Calculated properties

Calculations on a C atom (in C8H8O2Ru; bonded to O and Ru, and to 3 Mo of the surface) of reacted tricarbonyl(1,3-cyclohexadiene)ruthenium (split into C8H8O2Ru (on Mo and O) and CO (on Mo)) on Mo(110)-(2×1) with 0.5 ML of O in threefold hollow sites (adsorption density 0.89 nm⁻²) with r2SCAN ΔSCF on r2SCAN+rVV10 geometries (remark: its lab check passed, but had no case like this; other products may be lower) yield a core-level C 1s binding energy (from the Fermi level, calibrated to one measured line) of 285.28 eV.

With r2SCAN ΔSCF on r2SCAN+rVV10 geometries, we obtain for a C atom (in CH3; bonded to 3 H, and to Hf of the surface) of reacted InMe3 (split into C2H6In (on F) and CH3 (on Hf)) on fluorinated (-111) face of monoclinic-phase HfO2 carrying 18.3 fluorine atoms per square nanometer (adsorption density 0.76 nm⁻²) (remark: its lab check passed, but had no case like this; the surface is metastable, as it has a lower form; other products may be lower) a core-level C 1s binding energy (from the vacuum level of the adsorbate-free surface, calibrated to one measured line) of 290.11 eV.

With HSE06 ΔSCF on r2SCAN+rVV10 geometries, we obtain for a C atom (in C4F5; bonded to F and C, and to N of the surface) of reacted hexafluorobutadiene (split into C4F5 (on N) and F (on Si)) on amorphous Si3N4 with areal densities of 4.3 × 10¹⁴ NH2/cm² and 4.3 × 10¹⁴ NH/cm² (adsorption density 0.86 nm⁻²) (remark: its lab check passed, but had no case like this; one small patch, and a learned potential made the glass; the surface is metastable, as it has a lower form; other products may be lower) a core-level C 1s binding energy (from the vacuum level of the adsorbate-free surface, calibrated to one measured line) of 292.32 eV.

Calculations on a C atom (in a molecule with no bond to the surface; bonded to 3 H and C) of intact adsorbed MeCHO on α-cristobalite SiO2(101) with 4.9 single silanols per nm² (coverage 0.61 per nm²) with HSE06 ΔSCF on r2SCAN+rVV10 geometries (remark: its lab check passed, but had no case like this; at best metastable, as a reacted form is lower) yield a core-level C 1s binding energy (from the vacuum level of the adsorbate-free surface, calibrated to one measured line) of 291.47 eV.

Calculations on a C atom (bonded to 3 H and C) of intact adsorbed EtSH on bare NiAl(110) (coverage 1.08 per nm²) with RPBE ΔSCF on r2SCAN+rVV10 geometries (remark: its lab check passed, but had no case like this; the hole is probably overscreened in this small cell; a charge-transfer final state, so the main line may lie higher) yield a core-level C 1s binding energy (from the Fermi level, calibrated to one measured line) of 285.85 eV.

Calculations on a C atom (in C2H5O; bonded to 2 H, O and C) of reacted EtOH (split into C2H5O (on Zn) and H (on O)) on hydroxylated (0001) slab of wurtzite ZnO (bridging OH: 5.6 nm⁻²) (adsorption density 0.92 nm⁻²) with r2SCAN ΔSCF on r2SCAN+rVV10 geometries (remark: the slab has an unscreened polarization field; the slab's own field lowers the top's lines by roughly 0.2 eV against the substrate's; other products may be lower) yield a core-level C 1s binding energy (from the vacuum level of the adsorbate-free surface, calibrated to one measured line) of 289.47 eV.

With HSE06 ΔSCF on r2SCAN+rVV10 geometries, we obtain for a C atom (bonded to 3 H and N; one of 4 alike) of intact adsorbed SiMe2(NMe2)2 on am-InGaZnO4 with a surface OH concentration of 6.9 per nm² (adsorption density 0.86 nm⁻²) (remark: its lab check passed, but had no case like this; one small patch, and a learned potential made the glass; the surface is metastable, as it has a lower form; a bond of the surface opens) a core-level C 1s binding energy (from the vacuum level of the adsorbate-free surface, calibrated to one measured line) of 290.61 eV.

Calculations on a C atom (in C4H10O3P; bonded to 2 H, C and P) of reacted BuPO3H2 (split into C4H10O3P (on Zr) and H (on O)) on hydroxyl-covered monoclinic ZrO2(-111) with a bridging OH density of 4.5 × 10¹⁴ cm⁻² (adsorption density 0.75 nm⁻²) with HSE06 ΔSCF on r2SCAN+rVV10 geometries (remark: its lab check passed, but had no case like this; other products may be lower) yield a core-level C 1s binding energy (from the vacuum level of the adsorbate-free surface, calibrated to one measured line) of 289.91 eV.

Calculations on a C atom (in C8H25MoN4; bonded to 3 H and N; one of 8 alike) of reacted Mo(NMe2)4 (turned into C8H25MoN4 (with H from the slab, on O)) on am-Al2O3 with a surface OH concentration of 7.2 per nm² (adsorption density 0.90 nm⁻²) with PBEsol ΔSCF on r2SCAN+rVV10 geometries (remark: its lab check passed, but had no case like this; one small patch, and a learned potential made the glass; the surface is metastable, as it has a lower form; other products may be lower) yield a core-level C 1s binding energy (from the vacuum level of the adsorbate-free surface, calibrated to one measured line) of 291.15 eV.

Calculations on a C atom (bonded to N and 3 C; one of 2 alike) of gaseous 1,4-di-tert-butyl-1,4-diazabutadiene (tBu-dad) (isolated molecule) with r2SCAN ΔSCF on r2SCAN+rVV10 geometries yield a core-level C 1s binding energy (from the vacuum level, calibrated to one measured line) of 291.27 eV, a core-level C 1s binding-energy shift (relative to C bonded to 4 H in gaseous CH4) of 0.43 eV, an initial-state part of the C 1s shift (relative to C bonded to 4 H in gaseous CH4) of 1.77 eV and a final-state (screening) part of the C 1s shift (relative to C bonded to 4 H in gaseous CH4) of -1.34 eV.

Calculations on a C atom (in C9H15Pt; bonded to 2 H and C, and to 2 Ru of the surface) of the adsorbed product of the step Pt(MeCp)Me3 → C9H15Pt* + H* (Pt(MeCp)Me3 dissociates at a C-H bond of the ring's methyl) on Ru(0001) with a quarter monolayer of atomic oxygen adsorbed at hcp hollows in a (2×2) arrangement (adsorption density 0.99 nm⁻²) with RPBE ΔSCF on r2SCAN+rVV10 geometries (remark: its lab check passed, but had no case like this; the product may have lower forms) yield a core-level C 1s binding energy (from the Fermi level, calibrated to one measured line) of 283.98 eV.

Calculations on a C atom (bonded to 3 H and C; 2.7 Å above the adsorbate-free surface's top heavy atom) of intact adsorbed AlEt3 on bare (001) surface of C54-TiSi2 (adsorption density 0.64 nm⁻²) with r2SCAN ΔSCF on r2SCAN+rVV10 geometries (remark: its lab check passed, but had no case like this; the thin slab distorts; the surface is metastable, as it has a lower form) yield a core-level C 1s binding energy (from the Fermi level, calibrated to one measured line) of 284.99 eV.

With r2SCAN ΔSCF on r2SCAN+rVV10 geometries, we obtain for a C atom (bonded to H and 2 N) of intact adsorbed imidazole on Si(100)-(2×1):Cl with Cl–Si–Si–Cl dimers (adsorption density 0.85 nm⁻²) (remark: a bond of the surface opens; less sure, as electrons probably drifted into a level that the hole pulls down) a core-level C 1s binding energy (from the vacuum level of the adsorbate-free surface, calibrated to one measured line) of 292.69 eV.

Calculations on a C atom (in C14H17Ru; bonded to 2 H and C, and to Ir of the surface) of the adsorbed product of the step Ru(EtCp)2 → C14H17Ru* + H* (Ru(EtCp)2 dissociates at a C-H bond of an ethyl's CH3) on bare Ir(111) surface (adsorption density 0.98 nm⁻²) with RPBE ΔSCF on r2SCAN+rVV10 geometries (remark: its lab check passed, but had no case like this; the product may have lower forms) yield a core-level C 1s binding energy (from the Fermi level, calibrated to one measured line) of 283.20 eV.

With RPBE ΔSCF on r2SCAN+rVV10 geometries, we obtain for a C atom (bonded to 3 H and Al, and to Ni of the surface; C-Al 2.08 Å, C-surface Ni 2.20 Å) of intact adsorbed AlMe3 on clean NiSi(010) (Pnma setting, b the shortest axis) (adsorption density 0.89 nm⁻²) (remark: its lab check passed, but had no case like this; the thin slab distorts; the surface is metastable, as it has a lower form; at best metastable, as a reacted form is lower) a core-level C 1s binding energy (from the Fermi level, calibrated to one measured line) of 283.62 eV.

Calculations on a C atom (in C4H12NSi; bonded to 3 H and N; one of 2 alike) of reacted SiMe3(NMe2) (split into C4H12NSi (on Al and N) and CH3 (on Al)) on bare AlN(10-10) (coverage 1.08 per nm²) with PBEsol ΔSCF on r2SCAN+rVV10 geometries (remark: its lab check passed, but had no case like this; other products may be lower) yield a core-level C 1s binding energy (from the vacuum level of the adsorbate-free surface, calibrated to one measured line) of 291.08 eV.